SiSn in P3m1, (11-20)-oriented surface, 4.2 Å film, hydrogen-capped by r2SCAN meta-GGA => ionization energy 5.1 eV
Ge2SSe in P21/m, sheet, 1 layer by rev-vdW-DF2 (remark: doubtful) => cleavage energy 0.5 J/m²